First-principles data

According to PBE+U, Na₃Ag₃NiO₄ (P6₃mc) has a heat of formation of -0.87 eV/atom.
According to PBE, TaInB₄ (Pmmm) has a heat of formation of 0.16 eV/atom.